First-principles data

Crystal	Space group	Theory	Remark	Mixing enthalpy with respect to P63mc BeO and P63mc BeS [meV/atom]
Be$_{4}$S$_{3}$O	Cm	DFT (LDA)	doubtful: it includes the strain energy of another functional's geometry	199.9